According to r2SCAN+rVV10, the etch step (*O)2SiF2 + SF4(g) → (*O)SiF3 + *OSF3 (SF4 breaking the Si-O back bond; once the site has reacted with 1 HF) on amorphous SiO$_2$ with a surface OH concentration of 4.1 × 10¹⁴ cm⁻² (Si center, neighbors before reaction F (1.57 Å), F (1.58 Å), O (1.59 Å) and O (1.61 Å), scission of the 1.61 Å bond, 1.45 nm² cell) (remark: this method missed its lab check on barriers; a higher saddle may lie on the way; a lower path may exist; one patch of a glass that a learned potential made; one site of one small amorphous model; the surface is metastable, as it has a lower form) has an E$_{act}$ (adsorbed reactants → TS) of 0.63 eV, a barrier height relative to the separated reactants of 0.02 eV and a reverse activation barrier of 0.40 eV.
At the RPBE//r2SCAN+rVV10 level, the reaction F* + H* → HF(g) (recombinative desorption) at two top atoms that face each other across a trough (Ge-F and Ge-H) on otherwise H-terminated Ge(110) (cell cross-section 1.36 nm² parallel to the surface) (remark: r2SCAN+rVV10 missed its lab check on barriers; no saddle was found) shows an activation energy barrier (E$_a$) of 1.61 eV.
According to HSE06-D3(BJ)//r2SCAN+rVV10, the etch step (*N)SiF3 + HF(g) + HF(g) → *NH + HF(g) + SiF4(g) (HF breaking the last Si-N back bond, with a second HF as the proton's relay; once the site has reacted with 2 HF) on β-Si$_3$N$_4$(0001) slab covered with 6.0 F/nm² and 6.0 NH/nm² (computational cell spanning 1.50 nm² in the surface plane) (remark: r2SCAN+rVV10 missed its lab check on barriers) has an E$_{act}$ (adsorbed reactants → TS) of 1.40 eV, a barrier height relative to the separated reactants of 0.61 eV and a backward barrier from the surface-bound products of 1.93 eV.
According to r2SCAN+rVV10, the etch step (*Si)2(*SiI)SiI + HF(g) → (*Si)2SiIF + *SiHI (HF breaking the Si-Si dimer bond) on I-terminated Si(100)-(2×1) (one I per dimer atom) (computational cell spanning 1.18 nm² in the surface plane) (remark: this method missed its lab check on barriers; a higher saddle may lie on the way; a lower path may exist; includes the strain of a crowded layer) has an E$_{act}$ (adsorbed reactants → TS) of 2.37 eV, a barrier height relative to the separated reactants of 2.14 eV and a reverse activation barrier of 1.93 eV.